DFT results

At the DD-r2SCANH level, AuScS₂ (R3̄m) shows a theoretical smallest direct gap of 3.220 eV. According to SevenNet-l3i5 (machine-learned potential), ordered ZnS₀.₅Se₀.₂₅Te₀.₂₅ (I4̄2m) has an energy of formation of -0.67 eV per atom. According to PBEsol+D3(BJ), CdHg3Te4 (I-42m) (+2.25% shear strain between [001] and [110]) has an energy relative to the unstrained cell of 0.967 meV/atom and a shear stress of 0.434 GPa. At the HISS level, Mo₂AlSb₃ (P4̄m2) (lattice parameters set to Nb₂AlSb₃ values) shows a theoretical band gap of 0.00 eV. According to SCAN, LaOsSi₃ (I4mm) ((001) plane strained biaxially by -1%) has a density of states within about 0.2 eV of the Fermi level of 0.344 states/eV per atom, an energy relative to the unstrained cell of 2.624 meV/atom and a mean in-plane stress, positive in tension of -2.351 GPa. At the HSE06 level, YbMg₂Sb₂ (P3̄m1) shows an energy of formation of -0.84 eV per atom. At the r2SCAN level, YMn₂Pb₂ (I4/mmm) (remark: not the ground state) shows a volume of 24.2 Å³ per atom. According to PBEsol, ordered Ga₀.₅Al₀.₅Sb (R3m) has a volume of 29.0 Å³ per atom. According to HSE06, Ti₃TaZn₂ (P3̄m1) (lattice parameters set to Ti₃TaSn₂ values) has a theoretical band gap of 0.00 eV. At the r2SCAN level, Sc₂HgAl (P4/mmm) shows a density of 6.454 g/cm³, a mean distance to the nearest neighbour of 2.971 Å and a mean distance from Hg to its 8 nearest neighbours of 3.016 Å. According to LDA, MnScAlS2Se2 (P1) has a net moment of 0.71 μB per atom. According to r2SCAN, HfIr₂In (I4/mmm) has a lattice constant a of 4.315 Å, a lattice constant c of 7.241 Å, a density of 16.70 g/cm³ and a mean distance to the nearest neighbour of 2.816 Å.